transition-state theory on HSE06-D3(BJ)//r2SCAN+rVV10 run on amorphous SiO2 with 4.1×10¹⁴ OH/cm², (dimethylamino)dimethyl(3,3,3-trifluoropropyl)silane adsorbed, supercell area of 1.45 nm² (remark: not checked against measurements; one patch of a glass that a learned potential made; the slab has a lower form) finished: activation energy for molecular desorption from the Arrhenius equation at 250 °C = 1.15 eV, log10 of the first-order rate constant for molecular desorption in s⁻¹ at 150 °C = 5.8, log10 of the first-order rate constant for molecular desorption in s⁻¹ at 250 °C = 8.4, log10 of the first-order rate constant for molecular desorption in s⁻¹ at 350 °C = 10.2, log10 of the first-order rate constant for molecular desorption in s⁻¹ at 450 °C = 11.4
transition-state theory on r2SCAN+rVV10 run on amorphous Si3N4 with 4.3 NH2 and 4.3 NH per nm², tris(dimethylamino)silane adsorbed, 1.16 nm² cell (remark: not checked against measurements; one patch of a glass that a learned potential made; the reference surface relaxed to a lower form; the slab has a lower form) finished: activation energy for molecular desorption from the Arrhenius equation at 250 °C = 0.68 eV, log10 of the attempt frequency for molecular desorption in s⁻¹ at 250 °C = 18.2, log10 of the first-order rate constant for molecular desorption in s⁻¹ at 150 °C = 10.1, log10 of the first-order rate constant for molecular desorption in s⁻¹ at 250 °C = 11.7, log10 of the first-order rate constant for molecular desorption in s⁻¹ at 350 °C = 12.7